MoPd2NiGe2 [P-4m2], biaxial ε_∥ = -2.4%, (100) plane | DFT (r2SCAN) | mean in-plane stress, positive in tension -3.203 GPa
Pb2HfTiO6 [Fm-3m], -2.25% biaxial strain in the (001) plane, other dimensions held | DFT-PBEsol | mean in-plane stress, positive in tension -11.44 GPa
Ba3ZrTi2O9 [P4/mmm], biaxial ε_∥ = -3%, (100) plane | DFT-PBEsol | mean in-plane stress, positive in tension -12.74 GPa
indium germanate [Fd-3m], +3.6% (001) biaxial strain, out-of-plane dimension fixed | DFT (r2SCAN) | mean in-plane stress, positive in tension 16.43 GPa
SrCaCu2O4 [I4/mmm], +1% (001) biaxial strain, out-of-plane dimension fixed | DFT-PBE (remark: doubtful) | mean in-plane stress, positive in tension 3.693 GPa
Sn2GeTe3 [P-3m1], +2% biaxial strain in the (11-20) plane, other dimensions held | DFT (r2SCAN) | mean in-plane stress, positive in tension 2.110 GPa
LaRh3Ga2 [P6/mmm], biaxial ε_∥ = +2%, (0001) plane | DFT-PBEsol | mean in-plane stress, positive in tension 3.698 GPa
hafnium silicon selenide [P4/nmm], biaxial ε_∥ = +2%, (001) plane | DFT-PBEsol | mean in-plane stress, positive in tension 4.644 GPa
B2 CuZr, biaxial ε_∥ = +1.5%, (111) plane | DFT (LDA) (remark: doubtful) | mean in-plane stress, positive in tension 3.077 GPa
CsPbBr2I [P4/mmm], +1.6% (100) biaxial strain, out-of-plane dimension fixed | PBE+D3 | mean in-plane stress, positive in tension 0.776 GPa
Cd3SSeTe [P3m1], -3% (11-20) biaxial strain, out-of-plane dimension fixed | DFT-PBEsol | mean in-plane stress, positive in tension -3.796 GPa
W2Mo3N5 [P-6m2], biaxial ε_∥ = +1.6%, (0001) plane | DFT-PBEsol | mean in-plane stress, positive in tension 10.29 GPa
ZrNb5N6 [R32], biaxial ε_∥ = +3%, (10-10) plane | DFT (r2SCAN) | mean in-plane stress, positive in tension 17.72 GPa